Within r²SCAN, K₂InBiCl₆ (space group R3, #146) ([112̄0], [0001] shear strain component = +2.25%) is found to have a ⟨d_NN⟩ of 2.841 Å, a smallest first-neighbour distance of indium of 3.050 Å and a largest In–ligand distance in the first coordination shell of 3.219 Å.
LaYSe₃ (space group Fdd2, #43) was studied in PBEsol, where its electron effective mass equals 0.49 m_e.
Ni4GaAs3 (space group P-6m2) was studied in PBEsol, where its single-crystal elastic constant C33 equals 231.7 GPa, its single-crystal elastic constant C44 equals 81.26 GPa, its Poisson's ratio from the Hill-averaged bulk and shear moduli equals 0.344, its aggregate compressional wave velocity V_P equals 5.311 km s⁻¹, its transverse sound velocity v_t of the polycrystalline aggregate equals 2.588 km s⁻¹ and its elastic Debye temperature θ_D equals 361.3 K.
Within PBEsol, MgHfF6 (space group Fm-3m) (remark: doubtful) is found to have a directional harmonic mean hole mass ⟨1/m_h*⟩⁻¹ of 3.397 m_e.
GaAl3PAs3 (space group Pm) was studied in HSE06 (remark: doubtful: it includes the strain energy of another functional's geometry), where its ΔH_f equals -0.6 eV/atom.
Within WC, MgSc₃Ru₂ (space group P4/mmm, #123) is found to have a volume of 18 Å3/atom.
Ba2TiPtO6 (space group Fm-3m) was studied in PET-OMat-S (machine-learned potential) (remark: without LO-TO splitting), where its ω_max(Γ) equals 702 cm^-1.
Within PET-OMat-S (machine-learned potential), LaNi₂As₂ (space group P3̄m1, #164) is found to have a volume of 19 Å3/atom.